First-principles data

| Formula | System | Theory | Remark | Result |
|---|---|---|---|---|
| dissociation of adsorbed O$_{2}$ into 2 adsorbed O atoms on Rh(211) at an O precoverage of 16.9 nm⁻² | slab area 1.07 × 10⁻¹⁴ cm² per cell | optB88-vdW//rev-vdW-DF2 | the same calculation in rev-vdW-DF2 missed its lab check on clean surfaces' barriers; the layer has a lower arrangement that the search missed; the surface itself rearranges; may include a further rebuilding of the surface; the layer is metastable; any barrier to entering the layer is left out | energy of the activated complex relative to the reactant in the gas phase -1.60 eV |
| InGaZnO$_{4}$ in the amorphous state | O atom (bonded to 1 Ga and 2 Zn; 2.81 Å from the defect) at an O vacancy holding one H (charge +1; as H on metal; the missing O was bonded to 1 In, 1 Ga and 2 Zn; nearest metals Ga at 1.9 Å, Zn at 2.3 Å, Zn at 2.4 Å, In at 2.5 Å and Zn at 3.2 Å) | HSE06 on r²SCAN geometries | such values missed their lab check; a learned potential made the glass; the sign means little, as η is near 1 | NQCC C_Q for ¹⁷O -4.74 MHz |
| gas-phase dissociative ionization e⁻ + Si(vinyl)Cl → Si(vinyl) + Cl⁺ + 2 e⁻ | - | B2GP-PLYP-D3(BJ)//ωB97X-D3(BJ) | not checked against measurements | E$_{th}$ (thermochemical, 0 K) 17.40 eV |
| process H$_{2}$O$_{2}$ + In(OH)$_{2}$(PH$_{2}$)(H$_{2}$O) → H$_{2}$O + In(OH)$_{2}$(OPH$_{2}$)(H$_{2}$O) in the aqueous phase | 1 molar in pure water, molecules treated as undissociated, explicit solvent omitted | r²SCAN-D4/SMD//B3LYP-D4 | checked against only a few measurements | reaction free energy at 25 °C -287.9 kJ/mol |
| Al_3 adsorbed on NH-for-N substituted TiN(111) (the next N layer fully replaced by NH) | not reacted with the substrate | GGA-PBEsol | the same calculation in r2SCAN+rVV10 missed its lab check; an idealized termination | energy of the heaped or upright form less the flat-lying form 0.39 eV |
| monoclinic hafnium dioxide | substitutional manganese on the hafnium site, energetically preferred configuration in each charge state | HSE06 hybrid DFT | the supercell may bias an open shell's anisotropy; not checked against measurements | minimum principal component of the elastic dipole tensor for q = 0 (positive = expansive) -17.0 eV; intermediate principal elastic dipole component, charge 0 (sign convention: positive = expansive) -7.1 eV; highest principal component of the elastic dipole tensor, P$_{max}$ (charge state 0, positive for expansion of the host) -1.4 eV |
| ethyl mercaptan adsorbed on the clean (111) surface of aluminum | undissociated, 0.91 molecules/nm² | r²SCAN+rVV10 | this method missed its lab check | electronic adsorption energy ΔE$_{ads}$, exothermic negative -0.56 eV |
| beta-silicon nitride | iron interstitial, overall spin moment 2 μB when the defect charge is 0, 3 μB when it is -1, metastable arrangement when it is 0 | r2SCAN meta-GGA | a lower electronic state was found; from an extrapolated curve; such barriers missed their lab check, and real ones can be far lower | classical hole capture barrier at charge -1 from the configuration coordinate diagram 0.74 eV |
| cyclo[CH$_{2}$CH$_{2}$CHCHCH]* on Al/Co-terminated CoAl(110) | - | optB88-vdW//rev-vdW-DF2 | the same calculation in rev-vdW-DF2 missed its lab check | formation energy referenced to gas-phase CH$_{4}$ and H$_{2}$ 4.09 eV |
| second intermediate in the aqueous cleavage of the Si-Si bond of Si(OSiH3)3-SiH3 (a cluster model of silicon under its native oxide) by HF2⁻ | 3 further explicit waters, etchant at 1 mol/L, associative path; at this point: with the bond broken and a new group on the center | ωB97M-V/SMD//B3LYP-D4 | - | IAO charge on the central Si atom 2.00 e; intrinsic atomic orbital (IAO) charge of the departing silicon -0.27 e; Si–F Wiberg index for the newly created bond 0.63 |
| amorphous In-Ga-Zn oxide (In:Ga:Zn = 2:1:1) | O atom (bonded to 2 In, 1 Ga and 1 Zn; 3.63 Å from the defect) at interstitial H (charge -1; as a hydroxyl; nearest metals Zn at 2.1 Å, Zn at 2.3 Å, Ga at 2.3 Å, In at 2.7 Å and In at 3.0 Å) | r2SCAN meta-GGA | not checked against measurements; a learned potential made the glass; it may ionize in a larger cell; metals trap two of the electrons, and in HSE06 such forms are almost never as stable as charge +1; without the cell's charged background, about 0.2 eV higher per unit of positive charge; with the core hole its sign may differ | O 1s binding energy shift without final-state effects, relative to the O average in the defect-free film 0.45 eV; initial-state O 1s core-level shift (CLS) from the same atom's binding energy in the pristine structure -0.33 eV |
| SiH adsorbed on Mo/Si-terminated tetragonal MoSi2(110) | - | rev-vdW-DF2 | this method missed its lab check | formation energy referenced to gas-phase SiH$_{4}$ and H$_{2}$ -0.74 eV |
| amorphous Ga-Zn oxide (Ga:Zn = 1:5) | O vacancy holding one H (charge 0; as H on metal; the missing O was bonded to 1 Ga and 2 Zn; nearest metals Ga at 1.6 Å, Zn at 2.1 Å, Zn at 2.9 Å, Zn at 3.1 Å and Zn at 3.5 Å) | LAK on r²SCAN geometries | not checked against measurements; a learned potential made the glass; this form is never the stable one in HSE06 | standard deviation σ of the entire In, Ga and H hyperfine pattern in ESR 1.2 mT; RMS field spread σ$_{B}$ of the whole In, Ga and H EPR hyperfine pattern about its center of gravity (largest single-nucleus contribution excluded) 0.6 mT; participation ratio (PR) of the spin density as a fraction of a roughly 150-atom cell 0.051 |
| bare Ru(0001) | Cl atom (bonded to 3 Ru of the surface) of the adsorbed product of the step MoOCl4 → MoOCl3* + Cl*, coverage 0.99 per nm² | PBEsol ΔSCF on r²SCAN+rVV10 geometries | its lab check passed, but had no case like this; the product may have lower forms | Cl 2p3/2 binding energy (referenced to the Fermi level, calibrated to one measured line) 198.95 eV |
| an isolated pair of neutral P and Mo atoms | lowest electronic state found, relative to the separate atoms | scalar-relativistic ωB97M-V | not checked against measurements | E$_{int}$ at R = 1.1 Å 67.73 eV; E$_{int}$ at R = 1.2 Å 42.34 eV; E$_{int}$ at R = 1.3 Å 26.22 eV; E$_{int}$ at R = 1.4 Å 15.31 eV; E$_{int}$ at R = 1.5 Å 8.134 eV; E$_{int}$ at R = 1.6 Å 3.450 eV |
| bare Si(100), with buckled dimers (p(2×2)) | surface Si atom (bonded to 3 Si, and to Br of the adsorbate; 0.2 Å below the adsorbate-free surface's top heavy atom) beside reacted TiBr4 (split into Br3Ti (on Si) and Br (on Si)), coverage 0.85 per nm² | r²SCAN on r²SCAN+rVV10 geometries | other products may be lower | Bader charge on Si in the ground state 0.53 e; Bader charge on core-ionised Si, counting the hole's positive charge -0.65 e |